Crystal; Symmetry; Method; Remark; Result
monoclinic CdHgZn₃S₅; #6; DFT-PBEsol; -; "crystal density 5.175 g/cm3; mean distance to the closest neighbouring atom 2.359 Å; a 6.763 Å; lattice constant b 3.915 Å; unit-cell edge length c 16.39 Å; interaxial angle β in the conventional cell 97.94 °"
In6AlGa3P2As8; C2; DFT-HSE06; -; "crystal density 5.144 g/cm3; mean distance to the closest neighbouring atom 2.522 Å; a 5.879 Å; lattice constant b 29.63 Å; unit-cell edge length c 5.879 Å; interaxial angle β in the conventional cell 90.13 °"
monoclinic Sc₄Ni₃Sn; #12; DFT-r2SCAN; -; "crystal density 5.706 g/cm3; mean distance to the closest neighbouring atom 2.704 Å; mean separation ⟨d⟩ between tin and its 14 closest neighbors 3.040 Å"
orthorhombic Cd₃PbSSeTe₂; #69; DFT-r2SCAN; -; "crystal density 7.119 g/cm3; mean distance to the closest neighbouring atom 2.916 Å; a 8.408 Å; lattice constant b 11.98 Å; unit-cell edge length c 16.87 Å; mean separation ⟨d⟩ between lead and its 6 closest neighbors 3.052 Å"
orthorhombic Bi₃SbSeTe₅; #44; DFT-r2SCAN; -; "crystal density 7.421 g/cm3; mean distance to the closest neighbouring atom 3.055 Å; a 4.357 Å; lattice constant b 6.404 Å; unit-cell edge length c 23.51 Å; mean separation ⟨d⟩ between antimony and its 6 closest neighbors 3.202 Å"
monoclinic Hf₂BiSb₅; #8; DFT-r2SCAN; -; "crystal density 9.592 g/cm3; mean distance to the closest neighbouring atom 2.935 Å; a 10.47 Å; lattice constant b 4.001 Å; unit-cell edge length c 9.711 Å; interaxial angle β in the conventional cell 90.97 °"
Pb2HfZrO6; R-3; DFT-HSE06; -; "crystal density 9.308 g/cm3; mean distance to the closest neighbouring atom 2.176 Å; a 5.828 Å; unit-cell edge length c 14.19 Å; mean separation ⟨d⟩ between zirconium and its 6 closest neighbors 2.097 Å; mean separation ⟨d⟩ between hafnium and its 6 closest neighbors 2.076 Å"
tetragonal Ga₂SeS₄; #87; DFT-HSE06; -; "crystal density 3.656 g/cm3; a 7.131 Å; unit-cell edge length c 6.192 Å; mean separation ⟨d⟩ between selenium and its 3 closest neighbors 2.512 Å; mean separation ⟨d⟩ between sulfur and its 3 closest neighbors 2.368 Å"
orthorhombic Yb₃Ag₂HgGe₃; #38; DFT-r2SCAN; -; "crystal density 10.09 g/cm3; mean distance to the closest neighbouring atom 2.814 Å; unit-cell edge length c 7.196 Å; mean separation ⟨d⟩ between silver and its 12 closest neighbors 3.088 Å; mean separation ⟨d⟩ between mercury and its 12 closest neighbors 3.113 Å"
tetragonal HfSiSe₄; #88; DFT-HSE06; -; "crystal density 6.695 g/cm3; mean distance to the closest neighbouring atom 2.377 Å; a 6.131 Å; unit-cell edge length c 13.79 Å; mean separation ⟨d⟩ between hafnium and its 8 closest neighbors 2.789 Å"
monoclinic Cd₅HgS₃Se₃; #8; DFT-r2SCAN; -; "crystal density 5.561 g/cm3; mean distance to the closest neighbouring atom 2.577 Å; a 7.370 Å; lattice constant b 12.76 Å; unit-cell edge length c 7.378 Å; interaxial angle β in the conventional cell 109.5 °"
Co3PtCu8Al2; Pm; DFT-PBEsol; -; "crystal density 9.292 g/cm3; mean distance to the closest neighbouring atom 2.501 Å; a 4.488 Å; lattice constant b 2.610 Å; unit-cell edge length c 14.34 Å; interaxial angle β in the conventional cell 96.32 °"
monoclinic HfZr₂Se₃TeS₂; #8; r2SCAN+D3(BJ); -; "crystal density 5.697 g/cm3; mean distance to the closest neighbouring atom 2.621 Å; a 14.21 Å; lattice constant b 3.765 Å; unit-cell edge length c 8.949 Å; interaxial angle β in the conventional cell 106.0 °"
monoclinic CsRbK₂Pt₂Te₄; #5; DFT-HSE06; -; "crystal density 5.622 g/cm3; mean distance to the closest neighbouring atom 3.041 Å; a 9.123 Å; lattice constant b 10.76 Å; unit-cell edge length c 8.032 Å; interaxial angle β in the conventional cell 116.2 °"
monoclinic HfTiZr₂Ni₂Si₆; #8; DFT-r2SCAN; -; "crystal density 6.153 g/cm3; mean distance to the closest neighbouring atom 2.569 Å; a 7.399 Å; lattice constant b 7.297 Å; unit-cell edge length c 7.181 Å; interaxial angle β in the conventional cell 104.7 °"
Cr12FeRu2; I4/m; DFT-r2SCAN; doubtful; "crystal density 8.349 g/cm3; mean distance to the closest neighbouring atom 2.416 Å; a 6.400 Å; unit-cell edge length c 8.565 Å; mean separation ⟨d⟩ between ruthenium and its 14 closest neighbors 2.668 Å; mean separation ⟨d⟩ between iron and its 14 closest neighbors 2.628 Å"
tetragonal CdZn₃Se₄; #121; DFT-PBEsol; -; "crystal density 5.459 g/cm3; mean distance to the closest neighbouring atom 2.466 Å; a 5.754 Å; unit-cell edge length c 11.47 Å; mean separation ⟨d⟩ between zinc and its 4 closest neighbors 2.449 Å"
monoclinic Sc₂SnGeSb₂Te₈; #6; r2SCAN+rVV10; -; "crystal density 5.966 g/cm3; mean distance to the closest neighbouring atom 2.933 Å; a 7.361 Å; lattice constant b 4.243 Å; unit-cell edge length c 13.99 Å; interaxial angle β in the conventional cell 100.0 °"
monoclinic TiSi₂O₆; #9; DFT-PBEsol; -; "crystal density 2.332 g/cm3; mean distance to the closest neighbouring atom 1.646 Å; a 14.48 Å; lattice constant b 5.458 Å; unit-cell edge length c 9.142 Å; interaxial angle β in the conventional cell 127.9 °"
orthorhombic Cs₄Mg₂Pb₂AsP₃; #42; DFT-r2SCAN; -; "crystal density 4.813 g/cm3; mean distance to the closest neighbouring atom 3.116 Å; a 9.784 Å; lattice constant b 10.18 Å; unit-cell edge length c 16.11 Å; mean separation ⟨d⟩ between phosphorus and its 4 closest neighbors 2.804 Å"
trigonal HfZr₂Ru₉C₃; #164; DFT-r2SCAN; -; "crystal density 10.73 g/cm3; mean distance to the closest neighbouring atom 2.202 Å; a 5.754 Å; unit-cell edge length c 7.053 Å; mean separation ⟨d⟩ between hafnium and its 12 closest neighbors 2.873 Å; mean separation ⟨d⟩ between zirconium and its 12 closest neighbors 2.880 Å"
monoclinic V₃WRh₈; #12; DFT-r2SCAN; -; "crystal density 11.65 g/cm3; mean distance to the closest neighbouring atom 2.608 Å; a 7.685 Å; lattice constant b 7.699 Å; unit-cell edge length c 5.911 Å; interaxial angle β in the conventional cell 108.9 °"
monoclinic Sc₃Au₂Al₂Zn₂; #8; DFT-r2SCAN; -; "crystal density 7.331 g/cm3; mean distance to the closest neighbouring atom 2.673 Å; a 9.910 Å; lattice constant b 4.412 Å; unit-cell edge length c 8.347 Å; interaxial angle β in the conventional cell 117.7 °"
Ba3CaLa2N4; Pm; r2SCAN+D3(BJ); -; "crystal density 5.073 g/cm3; mean distance to the closest neighbouring atom 2.596 Å; a 6.569 Å; lattice constant b 3.784 Å; unit-cell edge length c 10.57 Å; interaxial angle β in the conventional cell 101.8 °"